Formula & Space group & Theory & Shortest Fe–B bond length [angstrom] & Shortest Cr–Fe bond length [angstrom] & Shortest Sc–B bond length [angstrom] \\
\hline
Sc2CrFe5B2 & P4212 & r2SCAN & 2.11 & 2.44 & 2.65 \\